Simulation summary

crystal & space group & case & method & remark & electron band mass [m_0] \\
\hline
monoclinic ZrO2 & P21/c & - & DFT-LDA & - & 1.34 \\
cubic CsO$_{4}$Cl & - & -0.5% axial strain in the [110] direction & PBE+D3(BJ) & - & 0.57 \\
BaPt$_{2}$Te$_{3}$ & P4$_{1}$2$_{1}$2 & - & DFT-LDA & - & 0.89 \\
GaAl$_{3}$PAs$_{3}$ & Cm & -0.8% axial strain in the [010] direction & GGA-PBE & doubtful & 0.26 \\
zinc-blende aluminium phosphide & F$\bar{4}$3m & - & PBE+SOC & - & 0.33 \\
In4GaAl3N8 & Cm & -0.5% biaxial strain in the (001) plane & GGA-PBE & - & 0.13 \\
WMoS$_{2}$Se$_{2}$ & Cm & uniaxial ε_[001] = +3.6%, ε$_{⊥}$ = 0 & PBE+D3(BJ) & doubtful & 1.10 \\
GaY$_{2}$H$_{9}$ & P$\bar{3}$m1 & - & revPBE & - & 0.90 \\
Mg$_{6}$ZnSe$_{7}$ & R$\bar{3}$m & - & r2SCAN+D3(BJ)-ATM & - & 0.35 \\
In$_{2}$Hf$_{2}$O$_{7}$ & C2/m & at 6 GPa & GGA-PBEsol & - & 0.19 \\
NaInCl$_{4}$ (sodium tetrachloroindate) & R$\bar{3}$m & at 3 GPa & PBE+D3(BJ) & - & 0.46 \\
Ba3HfSn2O9 & Pmmm & on the lattice of Ba3HfTi2O9 & GGA-PBE & - & 0.27 \\
HfCl$_{4}$ (hafnium tetrachloride) & P2/c & - & optB88-vdW & - & 2.58 \\
MgZn$_{2}$O$_{3}$ & Cmc2$_{1}$ & - & DFT-LDA & - & 0.23 \\
InGa$_{2}$AlO$_{6}$ & R3 & +1% axial strain in the [0001] direction & GGA-PBEsol & - & 0.25 \\
GeHfO$_{4}$ & Cmmm & - & GGA-PBE & - & 0.32 \\
MnS (manganese monosulfide) & R$\bar{3}$m & biaxially strained by -1.2% in the (0001) plane & GGA-PBEsol & doubtful: the gap is so narrow that the bands may be inverted & 0.62 \\
demicheleite-(Cl) (BiSCl) & Pnma & - & PBE+D3(BJ) & - & 0.79 \\
Sc2Ge2Te5 & P-3m1 & - & GLLB-SC & - & 0.49 \\
TiSi$_{5}$N$_{8}$ & I$\bar{4}$ & at 3 GPa & GFN1-xTB (tight binding) & - & 3.77 \\
Cs$_{2}$ZrBr$_{3}$I$_{3}$ & R3m & biaxially strained by +2% in the (0001) plane & GGA-PBEsol & doubtful & 1.31 \\
ordered Sn$_{0.75}$Si$_{0.25}$C & P$\bar{4}$3m & - & GGA-PBE & - & 0.56 \\
SnSb$_{2}$Te$_{4}$ & - & 2D form, +3% in-plane biaxial strain & GLLB-SC & - & 0.11 \\
NaLaTi$_{2}$O$_{6}$ (sodium lanthanum titanate) & Fm$\bar{3}$m & - & r²SCAN & - & 0.60 \\